When hexagonal Nb<sub>2</sub>Mn<sub>3</sub>Pd (space group #194) is calculated with PBEsol, the average DOS within approximately ±0.4 eV of the Fermi level is 0.987 states/eV per atom, the Voigt–Reuss–Hill shear modulus is 104.2 GPa, the Young's modulus (Voigt–Reuss–Hill average) is 274.9 GPa, the elastic stiffness c11 is 408.3 GPa, the elastic stiffness c12 is 178.2 GPa and the elastic stiffness c13 is 178.5 GPa.
We ran r2SCAN+rVV10 on orthorhombic Mo<sub>3</sub>PbO<sub>8</sub> (space group #71) and found that its average DOS within approximately ±0.4 eV of the Fermi level is 0.274 states/eV per atom, its spin polarisation of the electronic states near the Fermi level is 80.96 % and its maximum site-projected spin moment is 1.532 μB.
We ran r2SCAN on hexagonal Nb<sub>2</sub>RuAl<sub>3</sub> (space group #194) and found that its average DOS within approximately ±0.4 eV of the Fermi level is 0.624 states/eV per atom, its Voigt–Reuss–Hill shear modulus is 99.80 GPa, its Young's modulus (Voigt–Reuss–Hill average) is 252.4 GPa, its elastic stiffness c11 is 299.7 GPa, its elastic stiffness c12 is 102.4 GPa and its elastic stiffness c13 is 128.7 GPa.
We ran HSE06 on trigonal MoSn<sub>3</sub>S<sub>7</sub>Te (space group #156) and found that its average DOS within approximately ±0.4 eV of the Fermi level is 0.242 states/eV per atom.
When AgBiTe2 (space group P4/mmm) is calculated with HSE06, the average DOS within approximately ±0.4 eV of the Fermi level is 0.327 states/eV per atom.
When hexagonal ZnAl<sub>2</sub>B<sub>6</sub> (space group #194) is calculated with HSE06, the average DOS within approximately ±0.4 eV of the Fermi level is 0.091 states/eV per atom.
When Mo2Sn2S7Se (space group P3m1) (at 1 GPa) is calculated with LDA (remark: doubtful: the average over energy may be far from the value at the Fermi level itself, and can even change the other way), the average DOS within approximately ±0.4 eV of the Fermi level is 0.386 states/eV per atom.
When trigonal IrCo<sub>2</sub> (space group #164) (+2.4% (0001) biaxial strain) is calculated with r2SCAN+rVV10, the average DOS within approximately ±0.4 eV of the Fermi level is 1.170 states/eV per atom and the maximum site-projected spin moment is 1.955 μB.
We ran HSE06 on orthorhombic Sc<sub>6</sub>Ru<sub>3</sub>Pt<sub>2</sub> (space group #71) and found that its average DOS within approximately ±0.4 eV of the Fermi level is 0.385 states/eV per atom.
When monoclinic La<sub>8</sub>Sc<sub>2</sub>Sb<sub>2</sub>SeS<sub>3</sub> (space group #12) (keeping the La<sub>8</sub>Al<sub>2</sub>Sb<sub>2</sub>SeS<sub>3</sub> lattice) is calculated with PBEsol, the average DOS within approximately ±0.4 eV of the Fermi level is 1.194 states/eV per atom.
When trigonal GeSi<sub>3</sub>C<sub>3</sub>Sn (space group #156) (uniaxial strain ε = -2% along [0001]) is calculated with HSE06, the average DOS within approximately ±0.4 eV of the Fermi level is 0.075 states/eV per atom.
When orthorhombic Fe<sub>3</sub>Ir<sub>2</sub>PdNi<sub>6</sub> (space group #25) is calculated with HSE06, the average DOS within approximately ±0.4 eV of the Fermi level is 0.270 states/eV per atom, the spin polarisation of the electronic states near the Fermi level is 7.11 % and the maximum site-projected spin moment is 3.567 μB.
We ran LDA on hexagonal NaLaNiCuAs<sub>2</sub> (space group #187) (+0.8% (0001) biaxial strain) and found that its average DOS within approximately ±0.4 eV of the Fermi level is 0.564 states/eV per atom.
When monoclinic CoFe<sub>8</sub>Ni<sub>3</sub> (space group #10) is calculated with PBEsol, the average DOS within approximately ±0.4 eV of the Fermi level is 1.033 states/eV per atom, the spin polarisation of the electronic states near the Fermi level is -52.74 % and the maximum site-projected spin moment is 2.705 μB.
When Zr3Pt2Ni (space group P21/m) is calculated with PBEsol, the average DOS within approximately ±0.4 eV of the Fermi level is 0.752 states/eV per atom.
When orthorhombic Fe<sub>3</sub>Ir<sub>13</sub> (space group #38) is calculated with PBEsol, the average DOS within approximately ±0.4 eV of the Fermi level is 1.056 states/eV per atom, the spin polarisation of the electronic states near the Fermi level is 0.87 %, the Voigt–Reuss–Hill shear modulus is 207.5 GPa, the Young's modulus (Voigt–Reuss–Hill average) is 511.5 GPa, the maximum site-projected spin moment is 2.218 μB and the Poisson's ratio ν<sub>H</sub> in the Hill approximation is 0.233.
When rhombohedral W<sub>6</sub>Ni<sub>7</sub> (space group #166) (+1% (0001) biaxial strain) is calculated with r2SCAN, the average DOS within approximately ±0.4 eV of the Fermi level is 1.048 states/eV per atom, the ΔE vs. the undeformed cell is 4.389 meV per atom and the half-trace of the in-plane stress tensor (compression negative) is 5.524 GPa.
We ran BEEF-vdW on trigonal Ta<sub>2</sub>Sn<sub>3</sub>Te<sub>10</sub> (space group #164) and found that its average DOS within approximately ±0.4 eV of the Fermi level is 0.563 states/eV per atom.
We ran r2SCAN on Lu9Al3O2 (space group P-3m1) and found that its average DOS within approximately ±0.4 eV of the Fermi level is 0.692 states/eV per atom.
When orthorhombic CrIr<sub>3</sub> (space group #63) is calculated with HISS (remark: doubtful: a missing or small moment may come from starting with too little spin, or none), the average DOS within approximately ±0.4 eV of the Fermi level is 0.619 states/eV per atom.
When TaTi3Si4C8 (space group R3m) is calculated with HSE06, the average DOS within approximately ±0.4 eV of the Fermi level is 0.125 states/eV per atom.
When hexagonal La<sub>3</sub>MnSb<sub>5</sub> (space group #193) is calculated with r2SCAN, the average DOS within approximately ±0.4 eV of the Fermi level is 0.436 states/eV per atom, the spin polarisation of the electronic states near the Fermi level is 28.50 % and the maximum site-projected spin moment is 3.776 μB.
When NbWSe2Te2 (space group P3m1) (-0.5% biaxial strain in the (0001) plane) is calculated with vdW-DF-cx (remark: doubtful: the average over energy may be far from the value at the Fermi level itself, and can even change the other way), the average DOS within approximately ±0.4 eV of the Fermi level is 0.478 states/eV per atom.
When orthorhombic HfRuGe (space group #62) (+1% equibiaxial strain in (100), other strain components zero) is calculated with PBEsol, the average DOS within approximately ±0.4 eV of the Fermi level is 0.453 states/eV per atom, the ΔE vs. the undeformed cell is 4.744 meV per atom and the half-trace of the in-plane stress tensor (compression negative) is 4.669 GPa.